First-principles data

crystal	system	functional	remark	result
clean W(110)	triisobutylaluminium adsorbed on a full inhibitor layer of aniline (bound by aniline → C6H6N* + ½ H2; 2.7 per nm²), slab cell with a surface area of 1.48 nm²	transition-state theory on rev-vdW-DF2//r²SCAN+rVV10	not checked against measurements; with estimated vibrations	Ea(molecular desorption, 250 °C) in the Arrhenius rate law 1.27 eV; log10 k_des (k_des in s⁻¹) for desorption of the intact molecule at 150 °C 5.5; log10 k_des (k_des in s⁻¹) for desorption of the intact molecule at 250 °C 8.5; log10 k_des (k_des in s⁻¹) for desorption of the intact molecule at 350 °C 10.4
amorphous HfO2 with 6.7 OH per nm²	tris(methylcyclopentadienyl)yttrium adsorbed on a full inhibitor layer of (dimethylamino)trimethylsilane (bound by SiMe3(NMe2) + H* → SiC3H9* + C2H7N; 2.5 per nm²), less one molecule per cell,, 1.19 nm² cell, gas at 10 Pa	transition-state theory on rev-vdW-DF2//r²SCAN+rVV10	not checked against measurements; one patch of a glass that a learned potential made; with estimated vibrations	log10(θ) at adsorption-desorption equilibrium for the intact molecule, 250 °C, reactions ignored -6.8
clean TiN (100) facet	reaction [C5H4N]* + Mo(cht)(CO)3 → [C5H4N]Mo(cht)(CO)2* + CO (Mo(cht)(CO)3 = tricarbonyl(cycloheptatriene)molybdenum) at a full inhibitor layer of pyridine (bound by pyridine → C5H4N* + ½ H2; 4.5 per nm²), less one molecule per cell,, slab cell with a surface area of 1.78 nm²	r²SCAN+rVV10	a spectator ligand has slipped on or left its metal	Mo–N distance of the forming or breaking bond in the activated complex 2.49 Å; Mo–C distance of the forming or breaking bond in the activated complex 3.36 Å
alpha-cristobalite SiO₂(101) with 4.9 surface Si-H sites/nm²	reaction Si-H* + RuO4 → Si-(RuO4·H)*, slab cell with a surface area of 1.63 nm²	rev-vdW-DF2//r²SCAN+rVV10	not checked against measurements	ΔEr for forming the adsorbed products from the non-interacting reactants -2.73 eV